Rb2BaAs2 [No. 194] by HSE06 → theoretical Eg 0.27 eV
B19 TiNi [No. 51] by r2SCAN → theoretical Eg 0.00 eV; vs experimental value: TiNi (austenite, Pm-3m): band gap = 0 eV (metallic, no gap)
ordered Mg2.5Zn0.5Bi2 [No. 156] by HSE06+D3 → theoretical Eg 0.00 eV
BaFe(CO3)2 [No. 148] by r2SCAN → theoretical Eg 1.09 eV